compound  symmetry  theory  E_form [eV atom⁻¹]  lab value
CMgTi₂  No. 166  r2SCAN meta-GGA  -0.5  -
Be₂F₈MoRb  No. 148  r2SCAN+U  -3.2  -
CaCu₂La₂O₆  No. 139  r2SCAN meta-GGA  -2.6  -
Cu₂S₄SiSr  No. 23  r2SCAN meta-GGA  -1.0  -
Cu2FeSn3S8  R-3m  r2SCAN meta-GGA  -0.5  -
Br₃FPdTl₂  No. 38  r2SCAN+rVV10  -1.0  -
AuBaSn  No. 187  r2SCAN meta-GGA  -0.8  -
As₃Cu₃Sm₂  No. 62  r2SCAN meta-GGA  -0.9  -
B₆NbTi₂V₂  No. 65  r2SCAN meta-GGA  -0.9  -
Na₆NiO₄  No. 9  r2SCAN+U  -1.4  -
HfRu₂Ta  No. 123  r2SCAN meta-GGA  -0.6  -
In2Te5(II)  C2/c  r2SCAN+rVV10  -0.3  In2Te5 (phase not stated): formation enthalpy -191.7 kJ/mol, or -0.2838 eV/atom
Mn₆PdRh₅  No. 65  r2SCAN meta-GGA  -0.4  -
Cl₄F₂Rb₂Ru  No. 12  r2SCAN+rVV10  -1.9  -
BaBi₁₂Rh₄  No. 204  r2SCAN+rVV10  -0.3  -
At₂CaCl₂Cs₂  No. 139  r2SCAN+rVV10  -2.1  -